DFT results

crystal; symmetry; functional; result
Rh₃NiK₂F₁₂; R3̄m, No. 166; r²SCAN+U; "fluorine 2p occupation number per atom 5.6; fluorine 2p band centre (filled states only, Fermi level at zero) -6.18 eV"
GaMnYO₅; Pbam, No. 55; r²SCAN+U; "average QTAIM charge of Y 2.28 e; average QTAIM charge of Mn 2.02 e; average QTAIM charge of Ga 1.98 e; average QTAIM charge of O -1.26 e"
PdSe (palladium(II) selenide); R3m, No. 160; DFT (r2SCAN); "average QTAIM charge of Pd 0.20 e; average QTAIM charge of Se -0.20 e"
CuPd₄Sr₂Ge₃; P4̄m2, No. 115; DFT (r2SCAN); "ħω_p (intraband, unscreened) 4.79 eV; minimum unscreened ħω_p over polarizations 3.60 eV; lowest plasmon energy 12.73 eV; −ε1/ε2 at 633 nm 0.81; solar absorptance of an opaque sample 35 %; visible light transmittance of a 10 nm film 43 %"
SnCu₂RbF₈; P1̄, No. 2; r²SCAN+U; "average QTAIM charge of Rb 0.92 e; average QTAIM charge of Cu 1.13 e; average QTAIM charge of Sn 2.83 e; average QTAIM charge of F -0.75 e"
AgCrO4; P21/c; r²SCAN+rVV10; V/N 13 Å3/atom
InCo₄Sc; P6₃mc, No. 186; hybrid DFT (HSE06); theoretical band gap 0.0 eV
MoF₅ (molybdenum pentafluoride); C2/c, No. 15; r²SCAN+U+rVV10; "electric field gradient Vzz at Mo -20.4 ×10²¹ V/m²; (Vxx − Vyy)/Vzz at the Mo site 0.64; absolute value of eQV_zz/h at the molybdenum nucleus 10.8 MHz; highest nuclear quadrupole resonance frequency of molybdenum 3.04 MHz"
Ga₃PtY₄; Pmm2, No. 25; DFT (r2SCAN); V/N 23 Å3/atom
Sn₂Pd₂Li; P3̄m1, No. 164; DFT (r2SCAN); "ε2^inter(0.5 eV) 10; ε2^inter(0.75 eV) 10; ε2^inter(1 eV) 7.9; ε2^inter(1.25 eV) 8.7; ε2^inter(1.5 eV) 15; ε2^inter(2 eV) 19"
ZnIrRhBa; R3m, No. 160; DFT (r2SCAN); "wavelength of the reflectance dip 410 nm; reflectivity at the bottom of the spectral dip 43 %"
VCoCa₂O₆; P2₁/m, No. 11; r²SCAN+U; "mean Ca Bader volume 11.1 Å³; mean Co Bader volume 7.5 Å³; mean V Bader volume 6.1 Å³; mean O Bader volume 12.0 Å³"
Ga₂S₃ (gallium sesquisulfide); C2/m, No. 12; r²SCAN+rVV10; "average QTAIM charge of Ga 1.33 e; average QTAIM charge of S -0.89 e"
Ga₂PdLa; R3̄m, No. 166; DFT (r2SCAN); "lightness (L*) 73; a* 6; colour coordinate b* -2; CIE 1976 a,b chroma 7"
Pt₄PdZr; C2/m, No. 12; DFT (r2SCAN); average interband dielectric loss factor ε″ over the 800–2500 nm band 56
Pt₃MgCa₃; Cmcm, No. 63; DFT (r2SCAN); "D(EF) with spin-orbit interaction 0.36 per eV per atom; E_coh (SOC) 4.26 eV atom⁻¹"
TiCa₂Na₄P₄; Cc, No. 9; DFT (r2SCAN); "average QTAIM charge of Na 0.82 e; average QTAIM charge of Ca 1.43 e; average QTAIM charge of Ti 1.51 e; average QTAIM charge of P -1.91 e"
Li₂Yb₅O₁₃B₃; P2₁/m, No. 11; DFT (r2SCAN); total magnetic moment per atom 0.1 Bohr magnetons per atom
Mo₃W₆Nb₂; C2/m, No. 12; DFT (r2SCAN); "lightness (L*) 81; a* 1; colour coordinate b* 2; CIE 1976 a,b chroma 3"
Ru₃S₈; R3̄, No. 148; DFT (r2SCAN); "Ru 4d contribution to N(EF) in states per eV per Ru atom 0.80; S 3p contribution to N(EF) in states per eV per S atom 0.34"
V₃O₄F₂; Pc, No. 7; r²SCAN+U; "C11 223 GPa; C12 149 GPa; C13 131 GPa; C22 236 GPa; C23 139 GPa; C33 359 GPa"
CuBiSrS₃; P2₁/m, No. 11; DFT (r2SCAN); V/N 24 Å3/atom
Tl3YSc2Te6; C2/m; r²SCAN+rVV10; theoretical band gap 0.4 eV
Al₂Ba₃N₄; C2/c, No. 15; DFT (r2SCAN); "mh* normal to the bc plane 1.1 m0; effective hole mass along the crystallographic c axis 1.9 m0; hole eff. mass (b direction) 3.4 m0"